Simulation summary

HSE06 on r²SCAN+rVV10 geometries predicts that a van der Waals heterostructure of monolayer GaSe on polar monolayer Al2Se3 (α-In2Se3 structure) (1x1 on 1x1, misfit strain in the polar layer, difference between its polarization states, P toward GaSe minus P away) (remark: not checked against measurements) has a change in the mean electrostatic potential at GaSe's atoms relative to the polar layer's of 1.919 V.